## C$_{10}$H$_{4}$CuN$_{5}$O$_{2}$ (space group P-1, no. 2)
DFT-r2SCAN results
r2SCAN E$_{g}$ w/o SOC: 1.01 eV

## FrAg2CuSe2 (space group C2/m)
DFT-r2SCAN results
r2SCAN E$_{g}$ w/o SOC: 1.95 eV

## tetragonal NaTlGa2Te4 (space group I422, tetragonal)
DFT-r2SCAN results
r2SCAN E$_{g}$ w/o SOC: 1.23 eV

## IrSI (space group Pmmn, no. 59)
DFT-r2SCAN results
r2SCAN E$_{g}$ w/o SOC: 0.21 eV